monoclinic Na₂Ru₃O₈ (C2/m) by r2SCAN shifted to the HSE06 gap => n at 589 nm along the indicatrix axis 8° from the crystallographic c axis 2.32, RI at 589 nm (almost normal to the bc plane) 2.44, n (E ∥ b, λ = 589 nm) 3.76
tetragonal Cs₂SeCl₄ (I4/mmm) by r2SCAN+rVV10 shifted to the HSE06 gap => real part of the refractive index at 589 nm with the electric field perpendicular to c 1.98, refractive index along the c axis at 589 nm 1.60
orthorhombic RbSrPdF₆ (Imma) by r2SCAN shifted to the HSE06 gap => refractive index n along [100] at λ = 589 nm 1.59, n (E ∥ b, λ = 589 nm) 1.76, refractive index along the c axis at 589 nm 1.61
monoclinic Na₂Cl₃F₆ (C2/c) by r2SCAN shifted to the HSE06 gap => refractive index n along [100] at λ = 589 nm 0.09, n (E ∥ b, λ = 589 nm) 1.38, index of refraction at 589 nm for light polarized perpendicular to the ab-plane 2.10
NaLiNbCl6 (P-31c) by r2SCAN+rVV10 shifted to the HSE06 gap => real part of the refractive index at 589 nm with the electric field perpendicular to c 1.73, refractive index along the c axis at 589 nm 1.78
triclinic NaZn(OH)₃·3H₂O (P1̄) by r2SCAN+rVV10 shifted to the HSE06 gap => n(589 nm) at 32° from the a axis 1.50, n at 589 nm along the indicatrix axis 47° from the crystallographic c axis 1.52, n (λ = 589 nm, E at 36° to b) 1.53
monoclinic Na₂Mn₂GeS₆ (C2/m) by r2SCAN shifted to the HSE06 gap => n at 589 nm along the indicatrix axis 30° from the crystallographic c axis 2.24, n(589 nm) at 49° from the a axis 2.73, n (E ∥ b, λ = 589 nm) 3.21
triclinic LiVCl₄ (P1̄) by r2SCAN+U+rVV10 shifted to the HSE06 gap => n(589 nm) at 62° from the a axis 1.84, n(589 nm) at 28° from the a axis 1.95, n (λ = 589 nm, E at 28° to b) 2.07
orthorhombic SrMnOS (Pnma) by r2SCAN shifted to the HSE06 gap => refractive index n along [100] at λ = 589 nm 2.11, n (E ∥ b, λ = 589 nm) 2.24, refractive index along the c axis at 589 nm 2.10
Ag2ZnSiS4 (Pmn21) by r2SCAN shifted to the HSE06 gap => refractive index n along [100] at λ = 589 nm 2.43, n (E ∥ b, λ = 589 nm) 2.51, refractive index along the c axis at 589 nm 2.52
rhombohedral K₃CeSm₃S₈ (R3̄m) by r2SCAN+rVV10 shifted to the HSE06 gap => real part of the refractive index at 589 nm with the electric field perpendicular to c 2.37, refractive index along the c axis at 589 nm 2.12
SrAg2PbBr6 (R-3) by r2SCAN shifted to the HSE06 gap with spin–orbit coupling => real part of the refractive index at 589 nm with the electric field perpendicular to c 2.12, refractive index along the c axis at 589 nm 2.17
orthorhombic Ce₃CrN₆ (Cmc2₁) by r2SCAN shifted to the HSE06 gap => refractive index n along [100] at λ = 589 nm 3.61, n (E ∥ b, λ = 589 nm) 3.58, refractive index along the c axis at 589 nm 3.75
triclinic C₁₅H₂₁N₂P (P1̄) by r2SCAN+rVV10 shifted to the HSE06 gap => n (λ = 589 nm, E at 34° to b) 1.72, n(589 nm) at 42° from the a axis 1.75, n at 589 nm along the indicatrix axis 50° from the crystallographic c axis 1.88
W2Se3S (P-6m2) by r2SCAN+rVV10 shifted to the HSE06 gap => real part of the refractive index at 589 nm with the electric field perpendicular to c 4.72, refractive index along the c axis at 589 nm 3.22
Ruddlesden–Popper Nd₂Ti₂O₅S₂ by r2SCAN shifted to the HSE06 gap => real part of the refractive index at 589 nm with the electric field perpendicular to c 2.50, refractive index along the c axis at 589 nm 2.53
monoclinic C₁₀H₁₉Br₂N₃ (P2₁) by r2SCAN+rVV10 shifted to the HSE06 gap => n at 589 nm along the indicatrix axis 23° from the crystallographic c axis 1.68, n (E ∥ b, λ = 589 nm) 1.71, n(589 nm) at 33° from the a axis 1.76
orthorhombic Te₂SO₇ (Pmn2₁) by r2SCAN+rVV10 shifted to the HSE06 gap => refractive index n along [100] at λ = 589 nm 2.00, n (E ∥ b, λ = 589 nm) 2.03, refractive index along the c axis at 589 nm 1.99
triclinic C₉H₁₇NO₃ (P1̄) by r2SCAN+rVV10 shifted to the HSE06 gap => n (λ = 589 nm, E at 37° to b) 1.57, n at 589 nm along the indicatrix axis 52° from the crystallographic c axis 1.61, n(589 nm) at 46° from the a axis 1.67
Na3MnNp2Se6 (C2/m) by r2SCAN+rVV10 shifted to the HSE06 gap => n (E ∥ b, λ = 589 nm) 2.13, refractive index n along [100] at λ = 589 nm 2.14, index of refraction at 589 nm for light polarized perpendicular to the ab-plane 2.34
triclinic C₉H₉Br₃ (P1̄) by r2SCAN+rVV10 shifted to the HSE06 gap => RI at 589 nm (almost normal to the bc plane) 1.62, n (λ = 589 nm, E at 21° to b) 2.02, n at 589 nm along the indicatrix axis 51° from the crystallographic c axis 2.02
monoclinic RbScGeS₃ (P2₁/m) by r2SCAN+rVV10 shifted to the HSE06 gap => n at 589 nm along the indicatrix axis 20° from the crystallographic c axis 2.48, n(589 nm) at 42° from the a axis 2.91, n (E ∥ b, λ = 589 nm) 3.45
triclinic BiB₄O₆(OH)₃ (P1̄) by r2SCAN shifted to the HSE06 gap with spin–orbit coupling => n(589 nm) at 44° from the a axis 1.70, n at 589 nm along the indicatrix axis 26° from the crystallographic c axis 1.74, n (λ = 589 nm, E at 47° to b) 1.82
triclinic C₁₂H₄₄Cl₆N₆O₄ (P1̄) by r2SCAN+rVV10 shifted to the HSE06 gap => n at 589 nm along the indicatrix axis 42° from the crystallographic c axis 1.61, n (λ = 589 nm, E at 42° to b) 1.62, n(589 nm) at 39° from the a axis 1.63
KAlP2S6 (Fdd2) by r2SCAN+rVV10 shifted to the HSE06 gap => refractive index n along [100] at λ = 589 nm 2.10, n (E ∥ b, λ = 589 nm) 2.18, refractive index along the c axis at 589 nm 2.31
PbSnAt4 (P2/m) by r2SCAN+rVV10 shifted to the HSE06 gap => n(589 nm) at 6° from the a axis 3.32, n (E ∥ b, λ = 589 nm) 3.37, refractive index at 589 nm approximately along c* 3.38
tetragonal Rb₃SF (P4/mbm) by r2SCAN+rVV10 shifted to the HSE06 gap => real part of the refractive index at 589 nm with the electric field perpendicular to c 1.83, refractive index along the c axis at 589 nm 1.85
triclinic Mn₃Sn(PO₄)₆ (P1) by r2SCAN+U shifted to the HSE06 gap => n (λ = 589 nm, E at 56° to b) 1.47, n at 589 nm along the indicatrix axis 25° from the crystallographic c axis 2.27, n(589 nm) at 17° from the a axis 2.51
triclinic NbSe₂ICl (P1̄) by r2SCAN+rVV10 shifted to the HSE06 gap => n at 589 nm along the indicatrix axis 15° from the crystallographic c axis 2.72, n(589 nm) at 28° from the a axis 3.03, n (λ = 589 nm, E at 55° to b) 3.13
TbCuW2O8 (P-1) by r2SCAN shifted to the HSE06 gap => n at 589 nm along the indicatrix axis 28° from the crystallographic c axis 2.21, n(589 nm) at 32° from the a axis 2.36, n (λ = 589 nm, E at 35° to b) 2.46
orthorhombic Ba₄ZnIr₂O₁₀ (Cmc2₁) by r2SCAN shifted to the HSE06 gap => refractive index n along [100] at λ = 589 nm 2.24, n (E ∥ b, λ = 589 nm) 2.31, refractive index along the c axis at 589 nm 2.01
monoclinic C₃H₃O₃N₂Br (P2₁/m) by r2SCAN+rVV10 shifted to the HSE06 gap => n (E ∥ b, λ = 589 nm) 1.51, n at 589 nm along the indicatrix axis 19° from the crystallographic c axis 1.94, n(589 nm) at 35° from the a axis 2.02